{"formula": "LiZnIn3Bi4", "sg": "R3m", "xc": "r2SCAN+rVV10", "volume per atom [A^3/atom]": 32.4}
{"formula": "HgCd3S4", "sg": "Pm-3m", "xc": "r2SCAN+rVV10", "volume per atom [A^3/atom]": 20.2}
{"formula": "SnGe5Si", "sg": "R-3m", "xc": "DFT (r2SCAN)", "volume per atom [A^3/atom]": 24.1}
{"formula": "Ca2TiF6", "sg": "P-3m1", "xc": "r2SCAN+U", "volume per atom [A^3/atom]": 12.8}
{"formula": "FeAl2Ge", "sg": "Immm", "xc": "DFT (r2SCAN)", "volume per atom [A^3/atom]": 16.5}
{"formula": "Y2CoTi2N5", "sg": "Cm", "xc": "DFT (r2SCAN)", "volume per atom [A^3/atom]": 11.4}
{"formula": "HfTi3O5", "sg": "Cc", "xc": "r2SCAN+U", "volume per atom [A^3/atom]": 11.4}
{"formula": "BiTiSiO5", "sg": "P-1", "xc": "r2SCAN+U+rVV10", "volume per atom [A^3/atom]": 13.6}
{"formula": "LaBiZnO4", "sg": "Pca2_1", "xc": "r2SCAN+rVV10", "volume per atom [A^3/atom]": 15.4}
{"formula": "Sr2Zn2SiN4", "sg": "P-1", "xc": "DFT (r2SCAN)", "volume per atom [A^3/atom]": 15.1}
{"formula": "Fe2RuP4", "sg": "Pmn2_1", "xc": "r2SCAN+rVV10", "volume per atom [A^3/atom]": 12.6}
{"formula": "KLiLa5MoTc4O18", "sg": "P1", "xc": "hybrid DFT (HSE06)", "volume per atom [A^3/atom]": 12.5}
{"formula": "Bi2SnO4", "sg": "P4_2/mbc", "xc": "r2SCAN+rVV10", "volume per atom [A^3/atom]": 16.4}
{"formula": "Ba6Si", "sg": "P21/m", "xc": "DFT (r2SCAN)", "volume per atom [A^3/atom]": 54.6}
{"formula": "MoAgSi2", "sg": "C2/m", "xc": "DFT (r2SCAN)", "volume per atom [A^3/atom]": 14.7}
{"formula": "W7Ge3", "sg": "P4/nmm", "case": "spin polarization neglected", "xc": "DFT (r2SCAN)", "volume per atom [A^3/atom]": 15.5}
{"formula": "Y4Fe3CoB4", "sg": "P-42m", "xc": "DFT-PBEsol", "volume per atom [A^3/atom]": 15.7}
{"formula": "NiAuO2(NO3)", "sg": "Pbca", "xc": "r2SCAN+rVV10", "volume per atom [A^3/atom]": 12.0}
{"formula": "MnFe3In3RhO12", "sg": "P6_3/mmc", "xc": "r2SCAN+U", "volume per atom [A^3/atom]": 11.5}
{"formula": "V3Tc2C3", "sg": "I4/mmm", "xc": "DFT (r2SCAN)", "volume per atom [A^3/atom]": 10.4}
{"formula": "W2MoN5", "sg": "Cm", "xc": "DFT (r2SCAN)", "volume per atom [A^3/atom]": 10.4}
{"formula": "IrIBr2", "sg": "C2/m", "case": "spin polarization neglected", "xc": "r2SCAN+rVV10", "volume per atom [A^3/atom]": 28.5}
{"formula": "Mg2TiNbO5N", "sg": "P1", "xc": "DFT (r2SCAN)", "volume per atom [A^3/atom]": 10.8}
{"formula": "Lu4O5", "sg": "I4cm", "xc": "DFT (r2SCAN)", "volume per atom [A^3/atom]": 15.5}